Calculated properties

α-quartz SiO2(0001) with 9.7 geminal silanols per nm², C atom (bonded to 3 H and In; one of 3 alike) of intact adsorbed InMe3, coverage 0.70 per nm² by HSE06 ΔSCF on r2SCAN+rVV10 geometries (remark: not checked against measurements) -> core-level C 1s binding-energy shift (relative to C bonded to 3 H and In in gaseous InMe3) -0.74 eV
clean Ru(0001) surface, C atom (in C9H15Pt; bonded to 3 H and Pt; one of 3 alike) of the adsorbed product of the step Pt(MeCp)Me3 → C9H15Pt* + H* (Pt(MeCp)Me3 dissociates at a C-H bond of the ring's methyl), coverage 0.99 per nm² by PBEsol ΔSCF on r2SCAN+rVV10 geometries (remark: not checked against measurements; the product may have lower forms; a charge-transfer final state, so the main line may lie higher) -> core-level C 1s binding-energy shift (relative to C bonded to 3 H and Pt in gaseous Pt(MeCp)Me3, after adding the adsorbate-free surface's work function) 0.21 eV
HfO₂(1̄11) (monoclinic, hydroxylated, 2.3 terminal OH nm⁻² + 2.3 bridging OH nm⁻²), C atom (in C7H12HfNO; bonded to 3 H and N; one of 2 alike) of the adsorbed product of the step O-Hf(C5H5)(NMe2)2* + H2O → O-Hf(C5H5)(NMe2)(OH)* + HNMe2 (earlier: HfCp(NMe2)3 binds at O-H and loses NMe2 as HNMe2), coverage 0.76 per nm² by PBEsol ΔSCF on r2SCAN+rVV10 geometries (remark: not checked against measurements; the product may have lower forms) -> core-level C 1s binding-energy shift (relative to C bonded to 3 H and N in gaseous HfCp(NMe2)3) -0.64 eV
clean Mo(110) surface, C atom (in C4H10AlO; bonded to 3 H and C; 3.7 Å above the adsorbate-free surface's top heavy atom) of reacted AlMe2(OiPr) (split into C4H10AlO (on Mo) and CH3 (on Mo)), coverage 0.89 per nm² by RPBE ΔSCF on r2SCAN+rVV10 geometries (remark: not checked against measurements; other products may be lower) -> core-level C 1s binding-energy shift (relative to C bonded to 3 H and C in gaseous AlMe2(OiPr), after adding the adsorbate-free surface's work function) -0.61 eV